B2O3 (R-3c), sheet, 4 layers | r²SCAN+rVV10 | average nearest-neighbor distance: 1.367 angstrom | height difference Δz between the highest and lowest atoms: 8.938 angstrom | mean interlayer d-spacing: 2.973 angstrom
HfGeO4 (Cmmm), (100) surface, 9.8 Å film | DFT (PBEsol) | average nearest-neighbor distance: 1.903 angstrom | extent of the slab's atomic coordinates along the surface normal: 9.107 angstrom | closest atom–atom distance: 1.800 angstrom
Sc3In2AlN6 (C2/m), (100) surface, 13.5 Å film | DFT (PBE) | average nearest-neighbor distance: 2.172 angstrom | extent of the slab's atomic coordinates along the surface normal: 11.26 angstrom | closest atom–atom distance: 2.086 angstrom
AlCoRhTi(110) (P4mm, tetragonal), d_slab = 6.4 Å | DFT (PBEsol) | average nearest-neighbor distance: 2.475 angstrom | extent of the slab's atomic coordinates along the surface normal: 4.444 angstrom | closest atom–atom distance: 2.365 angstrom
Fe3Ge(0001) (P63/mmc, hexagonal), d_slab = 6.1 Å | DFT-LDA | average nearest-neighbor distance: 2.437 angstrom | extent of the slab's atomic coordinates along the surface normal: 4.461 angstrom | closest atom–atom distance: 2.414 angstrom
ZrHfO4(010) (Pc, monoclinic), d_slab = 5.3 Å | DFT (PBE) | average nearest-neighbor distance: 2.005 angstrom | extent of the slab's atomic coordinates along the surface normal: 4.539 angstrom | closest atom–atom distance: 1.997 angstrom
WN (P63/mmc), (10-10) surface, 9.8 Å film | DFT (PBEsol) | average nearest-neighbor distance: 2.136 angstrom | extent of the slab's atomic coordinates along the surface normal: 8.566 angstrom | closest atom–atom distance: 2.100 angstrom
TiHfAs2Br2 (Pm, monoclinic), freestanding sheet, layer count 1 | PBE+D3(BJ) | average nearest-neighbor distance: 2.595 angstrom | height difference Δz between the highest and lowest atoms: 3.266 angstrom | unit-cell parameter a: 3.665 angstrom | b-axis length: 6.347 angstrom
W, (110) film, about 11 Å thick, with Ti for the outermost W | DFT (PBE) | average nearest-neighbor distance: 2.725 angstrom | height difference Δz between the highest and lowest atoms: 8.887 angstrom | nearest-neighbour distance from a substitution site to the rest of the slab: 2.720 angstrom
NiDySb(110) (F-43m, cubic), d_slab = 4.4 Å | DFT (PBEsol) | average nearest-neighbor distance: 2.531 angstrom | extent of the slab's atomic coordinates along the surface normal: 2.436 angstrom | closest atom–atom distance: 2.508 angstrom
WGeSi(100) (I4mm, tetragonal), d_slab = 6.5 Å | DFT (PBEsol) | average nearest-neighbor distance: 2.574 angstrom | extent of the slab's atomic coordinates along the surface normal: 5.119 angstrom | closest atom–atom distance: 2.523 angstrom
MoWO5(010) (Amm2, orthorhombic), d_slab = 9.3 Å | DFT (PBEsol) | average nearest-neighbor distance: 1.862 angstrom | extent of the slab's atomic coordinates along the surface normal: 8.326 angstrom | closest atom–atom distance: 1.802 angstrom